Computed values

Formula & System & Functional & Remark & Result \\
\hline
free pair of neutral oxygen and gallium atoms & lowest-energy state found, classical scattering from the repulsive branch, as a function of c.m. collision energy & scalar-relativistic CCSD(T) & not checked against measurements & diffusion cross section at 100 eV 2.35 Å²; diffusion cross section at 300 eV 1.34 Å²; diffusion cross section at 1000 eV 0.636 Å² \\
an isolated pair of neutral N and K atoms & lowest electronic state found, classical scattering by the repulsive part of the potential, by centre-of-mass energy & scalar-relativistic CCSD(T) & not checked against measurements & diffusion cross section at 100 eV 2.03 Å²; diffusion cross section at 300 eV 1.18 Å²; diffusion cross section at 1000 eV 0.500 Å²; diffusion cross section at 3000 eV 0.196 Å² \\
free pair of neutral rhodium and indium atoms & lowest-energy state found, classical scattering from the repulsive branch, as a function of c.m. collision energy & scalar-relativistic PBE0 & not checked against measurements & diffusion cross section at 100 eV 5.23 Å²; diffusion cross section at 300 eV 3.36 Å²; diffusion cross section at 1000 eV 1.88 Å²; diffusion cross section at 3000 eV 1.04 Å² \\
an isolated pair of neutral Pd and Re atoms & lowest electronic state found, classical scattering by the repulsive part of the potential, by centre-of-mass energy & scalar-relativistic LDA & not checked against measurements & diffusion cross section at 100 eV 4.88 Å²; diffusion cross section at 300 eV 3.31 Å²; diffusion cross section at 1000 eV 1.98 Å²; diffusion cross section at 3000 eV 1.13 Å² \\
an isolated pair of neutral V and Ge atoms & lowest electronic state found, classical scattering by the repulsive part of the potential, by centre-of-mass energy & scalar-relativistic Hartree-Fock & not checked against measurements & diffusion cross section at 100 eV 3.78 Å²; diffusion cross section at 300 eV 2.26 Å²; diffusion cross section at 1000 eV 1.13 Å²; diffusion cross section at 3000 eV 0.575 Å² \\
free pair of neutral nitrogen and strontium atoms & lowest-energy state found, classical scattering from the repulsive branch, as a function of c.m. collision energy & scalar-relativistic MP2 & not checked against measurements; less sure, as one determinant describes the pair poorly & diffusion cross section at 100 eV 2.58 Å²; diffusion cross section at 300 eV 1.53 Å²; diffusion cross section at 1000 eV 0.714 Å²; diffusion cross section at 3000 eV 0.313 Å² \\
free pair of neutral argon and scandium atoms & lowest-energy state found, classical scattering from the repulsive branch, as a function of c.m. collision energy & scalar-relativistic r2SCAN & not checked against measurements & diffusion cross section at 100 eV 3.58 Å²; diffusion cross section at 300 eV 2.00 Å²; diffusion cross section at 1000 eV 0.938 Å²; diffusion cross section at 3000 eV 0.413 Å² \\
free pair of neutral sodium and calcium atoms & lowest-energy state found, classical scattering from the repulsive branch, as a function of c.m. collision energy & scalar-relativistic PBE0 & not checked against measurements & diffusion cross section at 100 eV 2.95 Å²; diffusion cross section at 300 eV 1.50 Å²; diffusion cross section at 1000 eV 0.688 Å²; diffusion cross section at 3000 eV 0.285 Å² \\
free pair of neutral beryllium and selenium atoms & lowest-energy state found, classical scattering from the repulsive branch, as a function of c.m. collision energy & scalar-relativistic MP2 & not checked against measurements & diffusion cross section at 100 eV 2.04 Å²; diffusion cross section at 300 eV 1.05 Å²; diffusion cross section at 1000 eV 0.457 Å²; diffusion cross section at 3000 eV 0.174 Å² \\
free pair of neutral boron and oxygen atoms & lowest-energy state found, classical scattering from the repulsive branch, as a function of c.m. collision energy & scalar-relativistic LDA & not checked against measurements & diffusion cross section at 100 eV 1.11 Å²; diffusion cross section at 300 eV 0.555 Å²; diffusion cross section at 1000 eV 0.193 Å²; diffusion cross section at 3000 eV 0.0626 Å² \\
free pair of neutral phosphorus and tantalum atoms & lowest-energy state found, classical scattering from the repulsive branch, as a function of c.m. collision energy & scalar-relativistic r2SCAN & not checked against measurements & diffusion cross section at 100 eV 3.97 Å²; diffusion cross section at 300 eV 2.45 Å²; diffusion cross section at 1000 eV 1.28 Å²; diffusion cross section at 3000 eV 0.655 Å² \\
an isolated pair of neutral N and Xe atoms & lowest electronic state found, classical scattering by the repulsive part of the potential, by centre-of-mass energy & scalar-relativistic r2SCAN & not checked against measurements & diffusion cross section at 100 eV 3.20 Å²; diffusion cross section at 300 eV 1.85 Å²; diffusion cross section at 1000 eV 0.873 Å²; diffusion cross section at 3000 eV 0.388 Å² \\
free pair of neutral antimony and lutetium atoms & lowest-energy state found, classical scattering from the repulsive branch, as a function of c.m. collision energy & scalar-relativistic PBE0 & not checked against measurements & diffusion cross section at 100 eV 5.59 Å²; diffusion cross section at 300 eV 3.57 Å²; diffusion cross section at 1000 eV 2.03 Å²; diffusion cross section at 3000 eV 1.14 Å² \\
free pair of neutral chlorine and tin atoms & lowest-energy state found, classical scattering from the repulsive branch, as a function of c.m. collision energy & scalar-relativistic CCSD(T) & not checked against measurements; less sure, as one determinant describes the pair poorly & diffusion cross section at 1000 eV 1.35 Å² \\
free pair of neutral technetium and bismuth atoms & lowest-energy state found, classical scattering from the repulsive branch, as a function of c.m. collision energy & scalar-relativistic ωB97M-V & not checked against measurements & diffusion cross section at 100 eV 5.84 Å²; diffusion cross section at 300 eV 3.75 Å²; diffusion cross section at 1000 eV 2.13 Å²; diffusion cross section at 3000 eV 1.19 Å² \\
an isolated pair of neutral C and Tl atoms & lowest electronic state found, classical scattering by the repulsive part of the potential, by centre-of-mass energy & scalar-relativistic Hartree-Fock & not checked against measurements & diffusion cross section at 100 eV 2.99 Å²; diffusion cross section at 300 eV 1.74 Å²; diffusion cross section at 1000 eV 0.871 Å²; diffusion cross section at 3000 eV 0.403 Å² \\
free pair of neutral vanadium and hafnium atoms & lowest-energy state found, classical scattering from the repulsive branch, as a function of c.m. collision energy & scalar-relativistic MP2 & not checked against measurements; less sure, as one determinant describes the pair poorly; far from CCSD(T), as second order isn't enough & diffusion cross section at 100 eV 3.81 Å²; diffusion cross section at 300 eV 2.52 Å²; diffusion cross section at 1000 eV 1.46 Å²; diffusion cross section at 3000 eV 0.791 Å² \\
free pair of neutral aluminum and silicon atoms & lowest-energy state found, classical scattering from the repulsive branch, as a function of c.m. collision energy & scalar-relativistic CCSD(T) & not checked against measurements & diffusion cross section at 100 eV 2.66 Å²; diffusion cross section at 300 eV 1.42 Å²; diffusion cross section at 1000 eV 0.644 Å²; diffusion cross section at 3000 eV 0.253 Å² \\
free pair of neutral iron and gallium atoms & lowest-energy state found, classical scattering from the repulsive branch, as a function of c.m. collision energy & scalar-relativistic PBE0 & not checked against measurements & diffusion cross section at 100 eV 3.55 Å²; diffusion cross section at 300 eV 2.19 Å²; diffusion cross section at 1000 eV 1.13 Å²; diffusion cross section at 3000 eV 0.584 Å² \\
free pair of neutral sodium and barium atoms & lowest-energy state found, classical scattering from the repulsive branch, as a function of c.m. collision energy & scalar-relativistic MP2 & not checked against measurements; less sure, as one determinant describes the pair poorly & diffusion cross section at 100 eV 4.01 Å²; diffusion cross section at 300 eV 2.26 Å²; diffusion cross section at 1000 eV 1.14 Å²; diffusion cross section at 3000 eV 0.530 Å² \\
free pair of neutral sulfur and germanium atoms & lowest-energy state found, classical scattering from the repulsive branch, as a function of c.m. collision energy & scalar-relativistic LDA & not checked against measurements & diffusion cross section at 100 eV 3.31 Å²; diffusion cross section at 300 eV 1.94 Å²; diffusion cross section at 1000 eV 1.00 Å²; diffusion cross section at 3000 eV 0.474 Å² \\
free pair of neutral niobium and platinum atoms & lowest-energy state found, classical scattering from the repulsive branch, as a function of c.m. collision energy & scalar-relativistic PBE0 & not checked against measurements & diffusion cross section at 100 eV 4.93 Å²; diffusion cross section at 300 eV 3.33 Å²; diffusion cross section at 1000 eV 1.98 Å²; diffusion cross section at 3000 eV 1.11 Å² \\
free pair of neutral silicon and lead atoms & lowest-energy state found, classical scattering from the repulsive branch, as a function of c.m. collision energy & scalar-relativistic Hartree-Fock & not checked against measurements & diffusion cross section at 100 eV 4.28 Å²; diffusion cross section at 300 eV 2.63 Å²; diffusion cross section at 1000 eV 1.40 Å²; diffusion cross section at 3000 eV 0.699 Å² \\
free pair of neutral phosphorus and tellurium atoms & lowest-energy state found, classical scattering from the repulsive branch, as a function of c.m. collision energy & scalar-relativistic r2SCAN & not checked against measurements & diffusion cross section at 100 eV 4.34 Å²; diffusion cross section at 300 eV 2.54 Å²; diffusion cross section at 1000 eV 1.31 Å²; diffusion cross section at 3000 eV 0.622 Å² \\